When HfRuSi (#189) is calculated with r2SCAN, the formation enthalpy is -0.98 eV per atom.
We ran r²SCAN+rVV10 on tin diselenide (#166) and found that its formation enthalpy is -0.44 eV per atom. Experiment gives SnSe2 (P-3m1) a formation enthalpy of -124.7 kJ/mol, or -0.4308 eV/atom (298 K).
We ran r2SCAN on AgGeTeO6 (#15) and found that its formation enthalpy is -1.08 eV per atom.
When FeSiF6 (#2) is calculated with r²SCAN+U, the formation enthalpy is -3.11 eV per atom.
We ran r2SCAN on MoNiP2 (#194) and found that its formation enthalpy is -0.63 eV per atom.